Calculated properties

Within B3LYP-D4/C-PCM, transition state 4 for H₃PO₄-mediated Ta-O bond scission in TaO(OH)₂-OTaO(OH)₂, a cluster model of Ta₂O₅, in aqueous solution (4 further explicit waters, etchant at 1 mol/L, a path on which the metal first binds the new group; at this point: Ta-O breaks) is found to have a Ta-O distance (bond to the leaving group) of 3.139 Å and a magnitude of the imaginary frequency of 54 cm-1.